Calculated properties

| crystal | case | method | remark | result |
|---|---|---|---|---|
| lateral B transport along the coincidence interface of the (111) face of Ir with the Si-terminated (111) face of 3C-SiC | 4:3 coincidence cell, rotation angle 30°, SiC strained by 1.9% and 1.9% | r2SCAN | this method missed its lab check; an idealized interface | segregation energy from the Ir lattice interior, most stable bulk site as reference (negative = stable segregation) -1.20 eV |
| Cu solute at the Σ9 (221)[1-10] STGB in fcc Ir | solute coverage 1.13 atoms/nm² | r2SCAN | this method missed its lab check | energy change on moving the solute from its most stable bulk Ir site to the most stable segregation site (negative if bound) -0.21 eV |